Calculated properties

compound & space group & case & method & remark & B$_{0}$ [GPa] & experimental value \\
\hline
MnLiTl$_{2}$H$_{6}$ & P-3m1 & - & PET-OMat-S (machine-learned potential) & doubtful: it relaxed to a cell whose proportions differ from the given one's by over 8% & 16 & - \\
Co$_{2}$TaB & P2$_{1}$/c & - & PBEsol & - & 300 & - \\
Ag$_{4}$Ni$_{3}$Co & R3m & - & MACE-MPA-0 (machine-learned potential) & - & 123 & - \\
Ni$_{3}$PdTi$_{2}$HfP$_{4}$ & Pm & lattice parameters set to HfTi$_{2}$PdNi$_{3}$As$_{4}$ values & r2SCAN & - & 101 & - \\
Ba$_{2}$CN$_{2}$Cl$_{2}$ & C2/m & - & MACE-MPA-0 (machine-learned potential) & - & 36 & - \\
AlAg$_{2}$Ti & Fm-3m & - & r2SCAN & - & 127 & - \\
Al$_{4}$InN$_{4}$As & I-4 & - & PBEsol & - & 149 & - \\
Ge4SSeTe2 & R3m & R3m order with 30% unlike pairs & PET-MAD-S 1.6 (machine-learned potential) & - & 31 & - \\
Zn$_{5}$HgS$_{5}$Se & P3m1 & - & PBEsol & - & 71 & - \\
InCr$_{3}$ & Pm-3n & - & PBEsol & doubtful: the cell is unstable against strain in DFT & 209 & - \\
YKO$_{2}$ & P6$_{3}$/mmc & under an applied pressure of 10 GPa & PBEsol & - & 131 & - \\
Ag$_{5}$Ni & Cmmm & - & PET-OMat-S (machine-learned potential) & - & 100 & - \\
Zn$_{2}$N & P4$_{2}$/mnm & - & PET-OMat-S (machine-learned potential) & - & 99 & - \\
InAl3NAs3 & Pmm2 & - & BEEF-vdW & - & 74 & - \\
BaMgAg2As2O8 & P-3 & - & N12 & - & 90 & - \\
In$_{7}$Pt & Fm-3m & - & MACE-MPA-0 (machine-learned potential) & - & 51 & - \\
Pd$_{6}$AuCu$_{3}$ & C2 & - & EAM (force field) & - & 169 & - \\
Zn$_{4}$FeSc$_{2}$Ge$_{2}$ & I4/mmm & lattice parameters set to Sc$_{2}$FeAl$_{4}$Ge$_{2}$ values & PBEsol & - & 89 & - \\
CoW$_{5}$Ta$_{6}$ & Immm & - & EAM (force field) & - & 217 & - \\
Cu$_{8}$PtCo$_{2}$ & C2/m & - & MACE-MPA-0 (machine-learned potential) & - & 144 & - \\
ZnHg$_{3}$Te$_{4}$ & R3m & - & PBEsol & - & 43 & - \\
Cd$_{3}$Mg$_{2}$S$_{4}$Se & Imm2 & - & PET-OMAD-S (machine-learned potential) & - & 56 & - \\
Pd$_{5}$S & C2/m & - & PBEsol & - & 180 & - \\
SiP & R-3m & - & r2SCAN+D3(BJ) & - & 45 & - \\
Cs2CuAuCl6 & I4/mmm & - & r2SCAN & - & 17 & - \\
AlCuS$_{2}$ & P4$_{2}$/m & - & PET-OMat-S (machine-learned potential) & - & 9 & AlCuS2 (chalcopyrite, I-42d): bulk modulus = 94 GPa \\
Zr6CBi & R-3 & - & HISS & - & 119 & - \\
Cu$_{8}$Ru & I4/mmm & - & MACE-MPA-0 (machine-learned potential) & - & 145 & - \\
MgLi2TiS4 & I-42m & - & MACE-MPA-0 (machine-learned potential) & - & 36 & - \\
V$_{2}$CuSe$_{4}$ & C2/m & - & MACE-MPA-0 (machine-learned potential) & - & 42 & - \\
ZrPd7 & Fm-3m & at 3 GPa & SevenNet-l3i5 (machine-learned potential) & - & 199 & - \\
NaCrTe2 & P-3m1 & - & PET-OMat-S (machine-learned potential) & - & 37 & - \\